Computed values

cubic Ti$_3$Ga$_2$N in P4$_1$32, #213, (001) surface plane, 10.2 Å thick film | HSE06 (remark: doubtful: it includes the strain energy of another functional's geometry) | surface energy per unit area 2.2 J/m^2
orthorhombic Sr$_2$PtH$_6$ in Cmce, #64 | HSE06 | calculated electronic band gap 2.2 eV
trigonal niobium(II) sulfide in P-3m1, #164, Hf incorporated on the Nb sublattice ($\mathrm{Hf_{Nb}}$), 1 out of 18 | r2SCAN+SOC | N(E) within ~0.4 eV of E$_F$ 0.590 states/eV per atom
monoclinic aluminium thiophosphate in C2/m, #12, neutral interstitial P ($\mathrm{P_{i}}$), periodic cell with 48 atoms | PBEsol+D3(BJ) | net spin magnetic moment per cell 1 Bohr magnetons
tetragonal ScGa$_2$AlN$_4$ in P-4m2, #115, neutral Sc on the Al site ($\mathrm{Sc_{Al}}$), periodic cell with 32 atoms | DD-RSH-CAM | calculated largest gap near E$_F$ 4.041 eV | calculated HOMO-LUMO energy gap ΔE$_{HL}$ 4.041 eV
tetragonal calcium nickel nitride in P4$_2$/mmc, #131, Pd incorporated on the Ni sublattice ($\mathrm{Pd_{Ni}}$), with 25% palladium | r2SCAN | unit-cell parameter c 6.971 Å | mean distance between the dopant and its 2 nearest neighbours 1.956 Å | relative change in mean atomic volume 3.573 %
tetragonal AgInSnTe$_4$ in I-4, #82, S incorporated on the Te sublattice ($\mathrm{S_{Te}}$), 1 out of 20 | r2SCAN+D3(BJ)-ATM | calculated largest gap near E$_F$ 0.967 eV | calculated HOMO-LUMO energy gap ΔE$_{HL}$ 0.967 eV
tetragonal BaCu$_2$O$_4$ in I4$_1$/a, #88 | DD-RSH-CAM | calculated largest gap near E$_F$ 2.627 eV | calculated HOMO-LUMO energy gap ΔE$_{HL}$ 2.627 eV